{"compound": "O in place of one Ni atom in the top plane of the ferromagnetic Ni(100) surface", "system": "O displaced from the lattice site after relaxation", "method": "BEEF-vdW on rescaled rev-vdW-DF2 geometries", "remark": "the same calculation in rev-vdW-DF2 missed its lab check on pure metals", "E_sub (O vs. H₂O(g) − H₂(g), Ni vs. FM solid Ni) [eV]": 0.30, "impurity segregation energy, E(this site) − E(same site type 5.2 Å deep) [eV]": -2.73}